Simulation summary

At the DFT (PBEsol) level, Li2PdAl (F-43m) shows a density of 4.45 g/cm³, an energy above competing phases of 5 meV/atom and a states at Fermi level of 0.37 per eV per atom.

At the r²SCAN+rVV10 level, K2Pb2Te3 (Pnma) shows a density of 5.52 g/cm³, an energy above competing phases of 22 meV/atom and a cohesive energy of 3.00 eV/atom.

According to r2SCAN meta-GGA, Cu72TlSi23 (P-6m2) (NM calculation) has a density of 7.98 g/cm³, a cohesive energy of 4.10 eV/atom and a states at Fermi level of 0.259 per eV per atom.

According to r²SCAN+rVV10, CuHg3Cd8Te12 (P1) has a density of 6.37 g/cm³, an energy above competing phases of 23 meV/atom, a cohesive energy of 2.33 eV/atom and a states at Fermi level of 0.29 per eV per atom.

At the r²SCAN+rVV10 level, Ge2Te2Se (Cmc2_1) shows a density of 6.09 g/cm³, an energy above competing phases of 79 meV/atom, a cohesive energy of 3.22 eV/atom and a states at Fermi level of 0.45 per eV per atom.

At the r2SCAN meta-GGA level, Ca2MgSi2O7 (P-421m) shows a density of 2.97 g/cm³, an energy above competing phases of 21 meV/atom and a cohesive energy of 6.15 eV/atom. In the lab, it shows a density of 2.95 g/cm³ (akermanite, given as relative density).

According to OFR2, Fe2Co3 (I4/mmm) has a density of 8.70 g/cm³ and a states at Fermi level of 0.47 per eV per atom.

At the r2SCAN meta-GGA level, Heusler MgNi2In (Fm-3m) shows a density of 7.44 g/cm³, an energy above competing phases of 15 meV/atom, a cohesive energy of 3.54 eV/atom and a states at Fermi level of 0.57 per eV per atom.